First-principles data

When K3La3Te2S4 (space group R-3m) is calculated with DD-r²SCANH with spin-orbit coupling, the DD-r²SCANH Eg(min. direct) − Eg(fundamental) is 0.78 eV.

We ran hybrid DFT (HSE06) on KSbSeS (space group Cc) and found that its calculated Eg is 1.92 eV.

We ran DFT (r2SCAN) on intermetallic TaRu3 (space group Pm-3m) and found that its bulk modulus B is 300 GPa.

We ran DFT (r2SCAN) on rubidium silver mercury fluoride (RbAgHgF6) (space group F-43m) and found that its volume per atom is 17.8 A^3/atom.

When BaRuP (space group P4/nmm) is calculated with r²SCAN+rVV10, the crystallographic density Dx is 5.54 g cm⁻³, the decomposition energy ΔEd (compound minus competing phases) is -1 meV per atom, the E_coh per atom is 5.13 eV per atom and the electronic density of states at the Fermi level N(EF) is 0.59 per eV per atom.

We ran hybrid DFT (HSE06) on lithium magnesium oxide (Li6Mg4O7) (space group R-3m) and found that its calculated smallest direct gap is 6.69 eV.

We ran DFT (r2SCAN) on KYSe2 (space group Fd-3m) and found that its calculated Eg is 2.14 eV.

We ran r²SCANh on NaGaTe2 (space group I4/mcm) and found that its calculated smallest direct gap is 1.21 eV and its crystallographic density Dx is 4.97 g cm⁻³.

When TaNF (space group P-6m2) is calculated with DFT (r2SCAN), the volume per atom is 12.1 A^3/atom.

We ran DFT (r2SCAN) on gadolinium palladium selenide (Gd2PdSe4) (space group I-42d) and found that its volume per atom is 27.5 A^3/atom.

When intermetallic ZrFe6Ga6 (space group Immm) is calculated with DFT (r2SCAN), the maximum local magnetic moment is 2.56 μ_B, the magnetic polarization J is 0.90 T, the spin polarization ratio at the Fermi energy (absolute value) is 42 % and the E(lowest non-FM order) − E(FM) is 25 meV per magnetic atom.

We ran r²SCAN+U on manganese chromium oxide (Mn2CrO4) (space group C2/c) and found that its crystallographic density Dx is 4.88 g cm⁻³ and its decomposition energy ΔEd (compound minus competing phases) is 8 meV per atom.